Al$_2$AsIn$_2$Sb$_3$ in #35 by r2SCAN (remark: doubtful: it includes the strain energy of another functional's geometry) → enthalpy of mixing ΔH$_{mix}$ from the P$\bar{4}$3m end members Al$_4$AsSb$_3$ and In$_4$AsSb$_3$ 9.137 meV atom⁻¹